Computed values

reaction BOF(g) + e⁻ → BO(g) + F⁻(g) by ωB97M-V//ωB97X-D3(BJ) (remark: not checked against measurements) => thermochemical threshold energy at 0 K 3.65 eV
the gas-phase ion-pair formation e⁻ + Mo(NtBu)(NH2) → Mo(NtBu)⁺ + NH2⁻ + e⁻ by PBE0-D3(BJ)//ωB97X-D3(BJ) (remark: not checked against measurements) => thermochemical threshold energy at 0 K 9.30 eV
appearance of O⁺ from gaseous PO(OH) under electron impact (co-products: P(OH) + 2 e⁻) by B2GP-PLYP-D3(BJ)//ωB97X-D3(BJ) (remark: not checked against measurements) => thermochemical threshold energy at 0 K 20.65 eV
the gas-phase dissociative ionization e⁻ + MgCl(NMe2) → Mg(NMe2) + Cl⁺ + 2 e⁻ by ωB97M-V//ωB97X-D3(BJ) (remark: not checked against measurements) => thermochemical threshold energy at 0 K 17.89 eV
gas-phase dissociative electron attachment e⁻ + SiMe2(vinyl) → SiMe(vinyl) + CH3⁻ by ωB97M-V//ωB97X-D3(BJ) (remark: not checked against measurements) => thermochemical threshold energy at 0 K 2.47 eV
gas-phase dissociative electron attachment e⁻ + dmae → (CH3)2NCH2CH2 + O⁻, parent molecule: 2-dimethylaminoethoxyl radical by r2SCAN-D4//ωB97X-D3(BJ) (remark: not checked against measurements) => thermochemical threshold energy at 0 K 2.72 eV
gas-phase dissociative ionization e⁻ + GaBr3(NCMe) → GaBr3⁺ + MeCN + 2 e⁻, NCMe: acetonitrile by PBE0-D3(BJ)//ωB97X-D3(BJ) (remark: not checked against measurements) => thermochemical threshold energy at 0 K 11.04 eV
gas-phase dissociative electron attachment e⁻ + AsEt → As⁻ + C2H5 by PBE0-D3(BJ)//ωB97X-D3(BJ) (remark: not checked against measurements) => thermochemical threshold energy at 0 K 1.48 eV